| crystal | system | functional | remark | χ (bulk CBM, two-surface average) [eV] |
|---|---|---|---|---|
| freestanding (001)-oriented brookite (Pbca) TiO₂ film 6 cation layers thick | indexing cell: 9.2 × 5.4 × 5.1 Å, surface substitution: 3 O by 2 N, substitutions per face: 1 per 50 Å² cell | r²SCAN+rVV10 | not checked against measurements; the k-mesh can miss a band edge | 4.68 |